Calculated properties

Crystal	Symmetry	System	Functional	Remark	Surface energy per unit area [J m⁻²]
Sr₂CaWO₆ (strontium calcium tungsten oxide)	P2₁/c	(102̄) slab	DFT (r2SCAN)	-	1.2
K3GaO3	C2/m	(021) surface	DFT (r2SCAN)	-	0.5
elpasolite NaCs₂SbCl₆	-	(100) slab	r2SCAN+rVV10	-	0.2
ordered Ge₀.₂₅Si₀.₇₅	P4̄m2	(001) slab	DFT (r2SCAN)	may be polar	1.4